Simulation summary

Compound	Symmetry	Theory	Result
Co$_{4}$PdAl$_{5}$	No. 123	MACE-MPA-0 (machine-learned potential)	second-order elastic constant C$_{44}$ 115.6 GPa; Poisson's ratio (Voigt–Reuss–Hill average) 0.284; polycrystalline P-wave velocity 6.836 km s⁻¹; speed of sound (shear waves, polycrystal) 3.752 km s⁻¹; θ$_{D}$ from the mean sound velocity 542.1 K
CsCa$_{2}$O$_{6}$I	No. 146	SevenNet-0 (machine-learned potential)	second-order elastic constant C$_{44}$ 25.66 GPa; highest Gamma-point phonon wavenumber of the calculated cell 662.5 1/cm; Poisson's ratio (Voigt–Reuss–Hill average) 0.312; polycrystalline P-wave velocity 4.901 km s⁻¹; speed of sound (shear waves, polycrystal) 2.561 km s⁻¹; θ$_{D}$ from the mean sound velocity 334.8 K
Zr4FeAg	P4/mcc	PET-OMat-S (machine-learned potential)	second-order elastic constant C$_{44}$ 30.45 GPa; Poisson's ratio (Voigt–Reuss–Hill average) 0.380; polycrystalline P-wave velocity 4.251 km s⁻¹; speed of sound (shear waves, polycrystal) 1.867 km s⁻¹; θ$_{D}$ from the mean sound velocity 230.4 K
Co4CuAl5	P4/mmm	MACE-MPA-0 (machine-learned potential)	second-order elastic constant C$_{44}$ 121.7 GPa; Poisson's ratio (Voigt–Reuss–Hill average) 0.274; polycrystalline P-wave velocity 7.024 km s⁻¹; speed of sound (shear waves, polycrystal) 3.922 km s⁻¹; θ$_{D}$ from the mean sound velocity 570.3 K
BaFe$_{2}$Si$_{2}$	No. 139	PET-OMat-S (machine-learned potential)	second-order elastic constant C$_{44}$ 47.13 GPa; Poisson's ratio (Voigt–Reuss–Hill average) 0.224; polycrystalline P-wave velocity 4.950 km s⁻¹; speed of sound (shear waves, polycrystal) 2.954 km s⁻¹; θ$_{D}$ from the mean sound velocity 362.4 K
Rb5CuSb2	R-3m	PET-OMat-S+D3(BJ) (machine-learned potential)	second-order elastic constant C$_{44}$ 3.45 GPa; Poisson's ratio (Voigt–Reuss–Hill average) 0.308; polycrystalline P-wave velocity 2.481 km s⁻¹; speed of sound (shear waves, polycrystal) 1.308 km s⁻¹; θ$_{D}$ from the mean sound velocity 128.7 K
Ta$_{6}$CrGa	No. 200	DFT (PBEsol)	second-order elastic constant C$_{44}$ 75.60 GPa; highest Gamma-point phonon wavenumber of the calculated cell 249.7 1/cm; maximum atom-resolved spin moment 1.132 μB; Poisson's ratio (Voigt–Reuss–Hill average) 0.298; polycrystalline P-wave velocity 4.649 km s⁻¹; speed of sound (shear waves, polycrystal) 2.495 km s⁻¹
Zr2TiZn3	P4/mmm	PET-MAD-S 1.6 (machine-learned potential)	second-order elastic constant C$_{44}$ 52.76 GPa; Poisson's ratio (Voigt–Reuss–Hill average) 0.384; polycrystalline P-wave velocity 4.625 km s⁻¹; speed of sound (shear waves, polycrystal) 2.007 km s⁻¹; θ$_{D}$ from the mean sound velocity 261.0 K
BaAg$_{2}$Al	No. 166	MACE-MPA-0 (machine-learned potential)	second-order elastic constant C$_{44}$ 11.55 GPa; Poisson's ratio (Voigt–Reuss–Hill average) 0.275; polycrystalline P-wave velocity 3.296 km s⁻¹; speed of sound (shear waves, polycrystal) 1.836 km s⁻¹; θ$_{D}$ from the mean sound velocity 201.6 K
BaSr$_{2}$Ca$_{4}$	No. 156	PET-MAD-S 1.6 (machine-learned potential)	second-order elastic constant C$_{44}$ 7.93 GPa; Poisson's ratio (Voigt–Reuss–Hill average) 0.241; polycrystalline P-wave velocity 3.212 km s⁻¹; speed of sound (shear waves, polycrystal) 1.876 km s⁻¹; θ$_{D}$ from the mean sound velocity 168.7 K
InGa$_{4}$NAs$_{4}$	No. 160	DFT (PBEsol)	second-order elastic constant C$_{44}$ 35.37 GPa; Poisson's ratio (Voigt–Reuss–Hill average) 0.270; hardness (Vickers, empirical estimate) 6.243 GPa; polycrystalline P-wave velocity 4.856 km s⁻¹; speed of sound (shear waves, polycrystal) 2.725 km s⁻¹; θ$_{D}$ from the mean sound velocity 326.8 K
Rb$_{2}$PdH$_{2}$	No. 139	hybrid DFT (HSE06)	second-order elastic constant C$_{44}$ 5.03 GPa; Poisson's ratio (Voigt–Reuss–Hill average) 0.275; polycrystalline P-wave velocity 2.616 km s⁻¹; speed of sound (shear waves, polycrystal) 1.458 km s⁻¹; θ$_{D}$ from the mean sound velocity 166.9 K
Ti$_{3}$Pd$_{3}$Ge$_{2}$Si	No. 189	PET-OMat-S (machine-learned potential)	second-order elastic constant C$_{44}$ 83.08 GPa; Poisson's ratio (Voigt–Reuss–Hill average) 0.311; polycrystalline P-wave velocity 5.633 km s⁻¹; speed of sound (shear waves, polycrystal) 2.948 km s⁻¹; θ$_{D}$ from the mean sound velocity 393.7 K
Au3In4Sn2	I-4m2	DFT (PBEsol)	second-order elastic constant C$_{44}$ 24.75 GPa; Poisson's ratio (Voigt–Reuss–Hill average) 0.367; polycrystalline P-wave velocity 3.185 km s⁻¹; speed of sound (shear waves, polycrystal) 1.459 km s⁻¹; θ$_{D}$ from the mean sound velocity 170.2 K
Co$_{3}$Pd$_{2}$	No. 156	MACE-MPA-0 (machine-learned potential)	second-order elastic constant C$_{44}$ 59.51 GPa; Poisson's ratio (Voigt–Reuss–Hill average) 0.316
LiSrBi	P4/nmm	hybrid DFT (HSE06)	second-order elastic constant C$_{44}$ 24.68 GPa; Poisson's ratio (Voigt–Reuss–Hill average) 0.208; polycrystalline P-wave velocity 3.293 km s⁻¹; speed of sound (shear waves, polycrystal) 1.998 km s⁻¹; θ$_{D}$ from the mean sound velocity 213.3 K